Calculated properties

At the r²SCAN on HSE06 geometries level, the Li<sub>Ga</sub>–H<sub>i</sub> complex in wurtzite GaN (charge 0, spin 1/2, about Cs symmetry, nucleus: Li with 4 N at 1.89 to 2.39 Å, 1 H at 1.90 Å and 3 Ga at 2.59 to 2.69 Å, part of the defect, 2.12 Å from the atom with the most spin) shows a ⁷Li Fermi contact coupling A<sub>iso</sub> of -6.60 MHz, an anisotropic ⁷Li hyperfine constant b (A∥ = a + 2b) of 3.23 MHz, a ⁷Li quadrupolar coupling constant C<sub>Q</sub> of 0.41 MHz and a Voronoi spin population of the atom of 0.025 electrons.